Simulation summary

## monoclinic ZrO2 in P21/c, N on O's site next to Ti on Zr's site, charge +2, spin 1/2, on the O site with 3 Zr at a mean 2.09 Å, about C1 symmetry, nucleus: Zr with 6 O at 2.05 to 2.27 Å and 1 N at 2.37 Å, 2.37 Å from the atom with the most spin
r2SCAN on HSE06 geometries results
remark: hardly checked against measurements for such a metal; the isotropic part is numerically unsure by about 3 MHz; the isotropic part lacks core polarization; in a test radical the isotropic part was over 25% off the all-electron value
isotropic ⁹¹Zr hyperfine coupling a: 7.51 MHz

## ZrHfO<sub>4</sub> in Pc, defect pair of H in an interstitial position and Hf-site W (H<sub>i</sub>–W<sub>Hf</sub>), polar orthorhombic phase, Hf and Zr in alternate (001) planes, charge 0, spin 1/2, about C1 symmetry, nucleus: Zr with 7 O at 2.04 to 2.26 Å, 3.49 Å from the atom with the most spin
HSE06 hybrid DFT results
remark: hardly checked against measurements for such a metal; the isotropic part is numerically unsure by about 3 MHz; the isotropic part lacks core polarization
isotropic ⁹¹Zr hyperfine coupling a: -9.19 MHz

## sapphire (Al<sub>2</sub>O<sub>3</sub>), defect pair of Al-site Zr and O-site F (Zr<sub>Al</sub>–F<sub>O</sub>), charge -1, spin 1/2, about C1 symmetry, nucleus: Zr with 5 O at 2.06 to 2.37 Å and 1 F at 2.11 Å, part of the defect and with the most spin
PBEsol on HSE06 geometries results
remark: hardly checked against measurements for such a metal; much of the isotropic part may be the PAW potential's error; the isotropic part is numerically unsure by about 3 MHz; the orbital term is left out, and may be large; the isotropic part lacks core polarization
isotropic ⁹¹Zr hyperfine coupling a: 31.5 MHz

## o-HfO<sub>2</sub> in Pca2<sub>1</sub>, defect pair of Hf-site Zr and Hf-site Y (Zr<sub>Hf</sub>–Y<sub>Hf</sub>), charge 0, spin 1/2, about C1 symmetry, nucleus: Zr with 7 O at 2.04 to 2.25 Å, part of the defect, 4.38 Å from the atom with the most spin
r2SCAN on HSE06 geometries results
remark: the isotropic part is numerically unsure by about 3 MHz; the electron may be partly the host's own; the isotropic part lacks core polarization; in a test radical the isotropic part was over 25% off the all-electron value
isotropic ⁹¹Zr hyperfine coupling a: -0.06 MHz